Computed values

| Compound | Symmetry | Theory | Result |
|---|---|---|---|
| MgNiSiO4 | Pnma | r²SCAN+U | elastic constant (C44) 90.0 GPa; elastic constant (C55) 82.0 GPa; elastic constant (C66) 76.2 GPa |
| Y₂Ni₄PdAs₃ | #115 | r2SCAN meta-GGA | mean Bader basin volume (Y) 14.8 Å³; mean Bader basin volume (Ni) 13.3 Å³; mean Bader basin volume (Pd) 17.8 Å³; mean Bader basin volume (As) 19.1 Å³ |
| LaRhSi2 | R-3m | r2SCAN meta-GGA | nearest neighbours (Rh–Si) 2.45 Å; nearest neighbours (La–Si) 3.12 Å |
| NASICON-type Ti₄Sn(PO₄)₆ | - | r2SCAN meta-GGA | bulk over shear modulus 1.27; longitudinal sound speed 6.68 km/s; transverse sound speed 4.15 km/s; mean sound speed 4.57 km/s; Debye temperature 579 K; minimum lattice thermal conductivity 1.5 W/(m K) |
| TeF₄ | #19 | r²SCAN+rVV10 | gap slope with pressure -23.6 meV/GPa; calculated gap slope with log volume 0.45 eV; calculated least direct gap slope with log volume 0.65 eV; hydrostatic bulk modulus 19.2 GPa |
| RbLiUBr₅ | #15 | r²SCAN+U | energy above hull 41 meV/atom; density 4.01 g/cm³ |
| La₂Ag₃Ga | #25 | r2SCAN meta-GGA | resistivity times mean free path along worst axis 22.1 ×10⁻¹⁶ Ω m² |
| Ga₁₇Al₁₂ | #217 | r2SCAN meta-GGA | formation energy 0.1 eV/atom |